First-principles data

Within DFT-r2SCAN, LaMn6Sn4Ge2 (space group P6/mmm) is found to have a formation energy of -0.23 eV per atom.

Within DFT-r2SCAN, TbRuSi (space group Pnma) is found to have a mean Bader charge (Tb) of 1.47 e, a mean Bader charge (Ru) of -1.19 e and a mean Bader charge (Si) of -0.28 e.